Calculated properties

Formula	Space group	System	Method	Remark	Result
Sn4Ge3Si3	Imm2	As substituting for Sn (site 2 of 4), 12.5% As	r2SCAN	doubtful: the average over energy may be far from the value at the Fermi level itself, and can even change the other way	density of states within about 0.4 eV of the Fermi level 0.220 states/eV per atom
ordered PdIn0.75Al0.25	#146	-	SG4	-	density of states within about 0.4 eV of the Fermi level 0.307 states/eV per atom
Ga3N2As	#156	-	HISS	-	density of states within about 0.4 eV of the Fermi level 0.049 states/eV per atom
scandium monogermanide	#62	neutral native germanium interstitial, 32-atom host supercell	r2SCAN	-	density of states within about 0.4 eV of the Fermi level 0.468 states/eV per atom
ZrMoSe3Te	#156	-	LDA	-	density of states within about 0.4 eV of the Fermi level 0.439 states/eV per atom
NbSeS	#8	-	r²SCAN+D3(BJ)	-	density of states within about 0.4 eV of the Fermi level 0.715 states/eV per atom
Ir2Pt	#63	zinc substituting for platinum, 1 out of 12	HSE06	-	density of states within about 0.4 eV of the Fermi level 0.779 states/eV per atom
CoAg2Cu	#25	zinc substituting for copper, 1 out of 8	SOGGA	-	density of states within about 0.4 eV of the Fermi level 0.936 states/eV per atom; spin polarisation near the Fermi level -66.62 %; net spin moment of the cell 13.14 μB; largest spin moment on one atom 1.722 μB